First-principles data

compound & case & method & remark & result \\
\hline
InGaZnO$_{4}$ in a low-density amorphous state at 5.53 g/cm³ & O atom (bonded to 1 In and 2 Ga; 2.75 Å from the defect) at an O vacancy (charge +2; the missing O was bonded to 3 In and 1 Ga; nearest metals Ga at 2.1 Å, In at 2.3 Å, In at 2.6 Å, In at 2.6 Å and Ga at 3.3 Å) & DFT (r2SCAN) & not checked against measurements; a learned potential made the glass; includes a lasting rearrangement of the glass; without the cell's charged background, about 0.2 eV higher per unit of positive charge; with the core hole its sign may differ & initial-state O 1s binding-energy shift (relative to its element's mean in the defect-free film) 0.04 eV; initial-state O 1s binding-energy shift (relative to the same atom without the defect) 0.25 eV \\
a free-standing (001) film of 6 cation layers cut from polar orthorhombic (Pca21) HfO2 & polar axis c, with 3 H2O taken up on each face and 1 × (H⁺ taken off on the positive face and H⁺ added on the negative face) per 26 Å² cell & one-shot HSE06 on r²SCAN+rVV10 orbitals and geometries & not checked against measurements & surface energy (mean of both faces, relative to the crystal and free H2O at 0 K) -0.37 J/m2; energy relative to the bulk monoclinic (P21/c) phase and free H2O at 0 K -28.8 meV per cation; energy of the crystal that it was cut from relative to the bulk monoclinic (P21/c) phase 71.9 meV per cation \\
bare (111)-oriented copper surface & Cl atom (bonded to 3 Cu of the surface) of the adsorbed product of the step SiH2Cl2 → SiH2Cl* + Cl*, coverage = 1.14/nm2 & PBEsol ΔSCF on r²SCAN+rVV10 geometries & not checked against measurements; the product may have lower forms & core-level Cl 2p3/2 binding-energy shift (relative to Cl bonded to Si in gaseous SiH2Cl2, after adding the adsorbate-free surface's work function) -3.13 eV \\
dissociative electron attachment to gas-phase Ga(allyl) yielding allyl⁻ and Ga & - & ωB97M-V//ωB97X-D3(BJ) & not checked against measurements & thermochemical threshold energy at 0 K 1.76 eV \\